Computed values

Calculations on C1 Ge3 Si3 Sn1 in No. 25 with r2SCAN yield a computed band-gap energy of 0.00 eV.